First-principles data

Ca4IrO6 (space group R-3c, rhombohedral), La-on-Ca substitution (8-fold site), 1 of 16 replaced
functional: r2SCAN meta-GGA
cell parameter a: 9.376 angstrom
c-axis length: 11.18 angstrom
mean distance between the dopant and its 8 nearest neighbours: 2.539 angstrom
relative change in volume per atom: 1.150 %

Mn5Si3-type Zr5Si3 (space group P63/mcm), Pb substituting for Si, 5.56% Pb
functional: r2SCAN meta-GGA
cell parameter a: 8.030 angstrom
c-axis length: 5.588 angstrom
mean distance between the dopant and its 11 nearest neighbours: 3.025 angstrom
relative change in volume per atom: 1.274 %

Sc6AsS5 (space group C2/m, monoclinic)
functional: r2SCAN meta-GGA
cell parameter a: 6.437 angstrom
b lattice parameter: 11.14 angstrom
c-axis length: 6.441 angstrom
lattice parameter β (conventional cell): 109.5 deg

Mn6Co6WGe5 (space group P-62m, hexagonal), pair arrangement: intermediate
functional: DFT (PBEsol)
cell parameter a: 6.983 angstrom
c-axis length: 9.980 angstrom
shortest W–W distance: 4.032 angstrom

CoTi2Si2 (space group P4/mbm, tetragonal)
functional: r2SCAN meta-GGA
cell parameter a: 5.897 angstrom
c-axis length: 3.909 angstrom

Ba2Mg2BiSbH2 (space group P21/m, monoclinic)
functional: r2SCAN meta-GGA
cell parameter a: 9.372 angstrom
b lattice parameter: 4.689 angstrom
c-axis length: 9.548 angstrom
theoretical density: 5.193 g/cm³
mean nearest-neighbor separation: 2.792 angstrom
lattice parameter β (conventional cell): 90.00 deg

Zr3TaSi2 (space group Fmm2, orthorhombic)
functional: r2SCAN meta-GGA
cell parameter a: 5.237 angstrom
b lattice parameter: 9.053 angstrom
c-axis length: 9.293 angstrom

Sr2Pt3AgSn4 (space group P-4m2, tetragonal)
functional: r2SCAN meta-GGA
cell parameter a: 4.671 angstrom
c-axis length: 10.80 angstrom